[r²SCAN+rVV10] Na3AlAs2 in #72: As EFG Vzz = -8.17 10²¹ V/m², As quadrupolar asymmetry parameter ηQ = 0.24, ⁷⁵As nuclear quadrupole resonance (NQR) frequency = 31.0 MHz, arsenic-75 nuclear quadrupole coupling = 61.4 MHz